Simulation summary

We ran r²SCAN on Ca2GePd3 [No. 166] and found that its calculated band gap is 0.00 eV.
When Br16Ca5Pb2Sb [No. 1] is calculated with HSEsol, the calculated band gap is 1.58 eV.
When ScSF [Pmmn] is calculated with HSE06, the calculated band gap is 2.65 eV.
We ran HSE06 on Cd8Hg7RuS8Te8 [No. 1] and found that its calculated band gap is 0.43 eV.